Computed values

At the GGA-PBEsol level, the point defect Co_Mn (next to 2 Fe and 6 Mn) in Mn3Fe4 in Fmm2 (16.7% Co) (remark: doubtful) shows an a-axis length of 2.780 Å, a cell parameter along the b axis of 3.924 Å, a cell length c of 27.76 Å, a doped-site bond distance d_avg, averaged over the 8 nearest neighbours of 2.417 Å and a relative change in volume per atom of 1.076 %. According to r2SCAN meta-GGA, the point defect P_Pb in clausthalite (PbSe) (1 in 16) has an a-axis length of 6.182 Å, a doped-site bond distance d_avg, averaged over the 6 nearest neighbours of 2.992 Å and a relative change in volume per atom of 0.200 %. According to r2SCAN meta-GGA, AlB2-type MoB2 has an a-axis length of 3.016 Å and a cell length c of 3.327 Å. In experiments on MoB2 (P6/mmm), a = 3.05 Å (AlB2 (C32) type, boron-deficient, near 70 at.% B, X-ray diffraction). At the r2SCAN meta-GGA level, the point defect Au_Ti in NiAs-type TiS (1 in 18) shows an a-axis length of 3.321 Å, a cell length c of 6.360 Å, a doped-site bond distance d_avg, averaged over the 6 nearest neighbours of 2.603 Å and a relative change in volume per atom of 2.422 %. At the r2SCAN meta-GGA level, Al substituting for Zn in Mg2ZnO3 in P-3m1 (1 in 4) shows an a-axis length of 3.006 Å, a cell length c of 7.302 Å, a doped-site bond distance d_avg, averaged over the 6 nearest neighbours of 1.995 Å and a relative change in volume per atom of 1.186 %. According to r2SCAN meta-GGA, the point defect Pb_Al (site 1 of 2) in GaAl4N2P3 in I-4m2 (1 in 20) has an a-axis length of 3.595 Å, a cell length c of 24.90 Å, a doped-site bond distance d_avg, averaged over the 2 nearest neighbours of 2.465 Å and a relative change in volume per atom of 2.091 %. At the r2SCAN meta-GGA level, the point defect Pd_Rh in NbRh3 in Pm-3m (4.17% Pd) shows an a-axis length of 3.872 Å, a doped-site bond distance d_avg, averaged over the 12 nearest neighbours of 2.752 Å and a relative change in volume per atom of 0.219 %. According to r2SCAN meta-GGA, Sr2AuZn4Al3 in P-4m2 has an a-axis length of 4.401 Å and a cell length c of 10.74 Å. At the r2SCAN meta-GGA level, YNb2Pd9 in I4/mmm shows an a-axis length of 3.967 Å and a cell length c of 24.37 Å. According to r2SCAN+D3(BJ), the point defect Pb_Sn (site 2 of 5) in Sn7ZnO8 in Amm2 (1 in 14) has an a-axis length of 3.814 Å, a cell parameter along the b axis of 7.588 Å, a cell length c of 19.23 Å, a doped-site bond distance d_avg, averaged over the 4 nearest neighbours of 2.349 Å and a relative change in volume per atom of 1.339 %. According to r2SCAN meta-GGA, the point defect Si_P in Sn3PO4F3 in R3 (1 in 4) has an a-axis length of 11.85 Å, a cell length c of 4.612 Å, a doped-site bond distance d_avg, averaged over the 4 nearest neighbours of 1.632 Å and a relative change in volume per atom of -2.311 %. At the r2SCAN meta-GGA level, TaPd3 in P21/m shows an a-axis length of 4.863 Å, a cell parameter along the b axis of 5.495 Å, a cell length c of 9.261 Å, a ρ of 13.66 g/cm³, an average nearest-neighbour interatomic distance of 2.733 Å and a β angle of the conventional unit cell of 100.6 deg. According to r2SCAN meta-GGA, the point defect Bi_Si in CaMoSiO5 in C2/c (1 in 4) has an a-axis length of 6.889 Å, a cell parameter along the b axis of 8.929 Å, a cell length c of 7.399 Å, a doped-site bond distance d_avg, averaged over the 4 nearest neighbours of 2.150 Å and a relative change in volume per atom of 6.253 %. According to r2SCAN meta-GGA, BSi2P in I-42d has an a-axis length of 4.966 Å, a cell length c of 9.862 Å, a ρ of 2.675 g/cm³, an average nearest-neighbour interatomic distance of 2.085 Å and a minimum distance between any two atoms of 2.015 Å. At the HSE06 hybrid DFT level, RbAg3Se2 in P-3m1 shows an a-axis length of 5.983 Å and a cell length c of 6.505 Å. At the r2SCAN meta-GGA level, the point defect Ge_Sn in LiNbO3-type ZnSnO3 in R3c (1 in 8) shows an a-axis length of 5.249 Å, a cell length c of 13.94 Å, a doped-site bond distance d_avg, averaged over the 6 nearest neighbours of 1.944 Å and a relative change in volume per atom of -1.887 %. According to HSE06 hybrid DFT, RbHS in R3m has an a-axis length of 5.224 Å, a cell length c of 10.39 Å, a ρ of 2.405 g/cm³, an average nearest-neighbour interatomic distance of 1.912 Å and a minimum distance between any two atoms of 1.344 Å. According to r2SCAN meta-GGA, VNbO4 in Pmma has an a-axis length of 6.202 Å, a cell parameter along the b axis of 3.971 Å and a cell length c of 8.594 Å. At the r2SCAN+D3(BJ) level, the point defect I_S (site 4 of 4) in TaPt3S4Se4 in P3m1 (1 in 12) shows an a-axis length of 3.609 Å, a cell length c of 22.18 Å, a doped-site bond distance d_avg, averaged over the 3 nearest neighbours of 2.987 Å and a relative change in volume per atom of 2.119 %. According to r2SCAN meta-GGA, the point defect Au_Ni in Co5NiS8 in F-43m (1 in 4) has an a-axis length of 9.329 Å, a doped-site bond distance d_avg, averaged over the 4 nearest neighbours of 2.351 Å and a relative change in volume per atom of 1.477 %. According to r2SCAN meta-GGA, Nb3MoAl2C2 in P3m1 has an a-axis length of 3.090 Å, a cell length c of 13.76 Å, a ρ of 6.606 g/cm³, an average nearest-neighbour interatomic distance of 2.324 Å and a minimum distance between any two atoms of 2.115 Å. At the r2SCAN meta-GGA level, Zn7S4Se3 in Cm shows an a-axis length of 16.96 Å, a cell parameter along the b axis of 3.895 Å and a cell length c of 9.533 Å. According to r2SCAN meta-GGA, Pt2CuZn in I4/mmm has an a-axis length of 3.974 Å, a cell length c of 6.987 Å, a ρ of 15.63 g/cm³, an average nearest-neighbour interatomic distance of 2.646 Å and a minimum distance between any two atoms of 2.646 Å. According to r2SCAN meta-GGA, the point defect P_Se in Cd8SeTe7 in P3m1 (1 in 4) has an a-axis length of 4.583 Å, a cell length c of 30.17 Å, a doped-site bond distance d_avg, averaged over the 4 nearest neighbours of 2.539 Å and a relative change in volume per atom of -0.452 %. According to GGA-PBEsol, Nb8Co in I4/mmm has an a-axis length of 9.593 Å, a cell length c of 3.259 Å, a ρ of 8.884 g/cm³, an average nearest-neighbour interatomic distance of 2.742 Å and a minimum distance between any two atoms of 2.726 Å. According to r2SCAN meta-GGA, the point defect Al_Hg (site 8 of 8) in Cd2Hg8S5Se5 in Cm (1 in 16) has an a-axis length of 30.35 Å, a cell parameter along the b axis of 4.277 Å, a cell length c of 8.555 Å, a doped-site bond distance d_avg, averaged over the 4 nearest neighbours of 2.359 Å and a relative change in volume per atom of -0.493 %. At the r2SCAN meta-GGA level, RhPtNi2 in I-4m2 shows an a-axis length of 3.679 Å, a cell length c of 7.569 Å, a ρ of 13.46 g/cm³, an average nearest-neighbour interatomic distance of 2.602 Å and a minimum distance between any two atoms of 2.602 Å. According to r2SCAN meta-GGA, Ge substituting for As in In4P3As in I212121 (1 in 4) has an a-axis length of 5.934 Å, a cell parameter along the b axis of 5.938 Å, a cell length c of 24.02 Å, a doped-site bond distance d_avg, averaged over the 4 nearest neighbours of 2.612 Å and a relative change in volume per atom of 0.124 %. According to r2SCAN meta-GGA, Co substituting for Mo (12-fold site) in Mo3B2 in P4/mbm (1 in 18) has an a-axis length of 5.978 Å, a cell length c of 3.139 Å, a doped-site bond distance d_avg, averaged over the 12 nearest neighbours of 2.584 Å and a relative change in volume per atom of -1.628 %. According to r2SCAN+D3(BJ), Sb2S2Se in C2/m has an a-axis length of 14.63 Å, a cell parameter along the b axis of 3.830 Å and a cell length c of 9.528 Å. At the r2SCAN meta-GGA level, Rb3ZnH5 in I4/mcm shows an a-axis length of 7.833 Å and a cell length c of 11.62 Å. At the r2SCAN meta-GGA level, Hf substituting for Ti in Ti3Ni2Au3 in P-62m (1 in 9) shows an a-axis length of 6.775 Å, a cell length c of 3.094 Å, a doped-site bond distance d_avg, averaged over the 12 nearest neighbours of 2.878 Å and a relative change in volume per atom of 1.372 %.